Simulation summary

An O atom (bonded to 2 In, 1 Ga and 1 Zn; 3.31 Å from the defect) at an O vacancy holding two H (charge 0; as two H on metals; the missing O was bonded to 3 In and 1 Ga; nearest metals Ga at 1.7 Å, In at 2.1 Å, In at 2.3 Å, In at 2.6 Å and Zn at 3.4 Å) in amorphous InGaZnO4 was studied in r2SCAN (remark: not checked against measurements; a learned potential made the glass; with the core hole its sign may differ), where its initial-state O 1s core-level binding energy shift relative to the O average in the defect-free film equals -0.33 eV and its initial-state chemical shift of the O 1s XPS binding energy from the same atom's defect-free value equals 0.11 eV.